DFT results

(110) Ba4GeO3 surface (Cmcm) by r2SCAN (remark: on (110), nearest to Ba and O) → NH3 dissociated-state energy with the fragments next to each other (r2SCAN meta-GGA) -0.82 eV
(10-17) Ga2Rh4ScLi surface (R-3m) by r2SCAN → work function 3.62 eV